Simulation summary

We ran r²SCAN on a Zn atom (bonded to 4 O at 1.93 to 2.04 Å) in non-crystalline In-Zn oxide of metal composition In:Zn = 1:3 (sample 7, generated by quenching, no defect introduced) (remark: such values missed their lab check; a learned potential made the glass) and found that its C_Q (e²qQ/h) of ⁶⁷Zn is 16.9 MHz and its η (EFG) is 0.51.